Computed values

[r2SCAN] PdSrBa2 (0 2 1) in Pnma: surface energy per unit area = 0.37 J/m^2
[r2SCAN] Al5La3O12 in Ia-3d: self-trapped hole level depth = 1.84 eV, hole self-trapping energy = 0.44 eV, energy level above the VBM of a hole self-trapped on O = 1.84 eV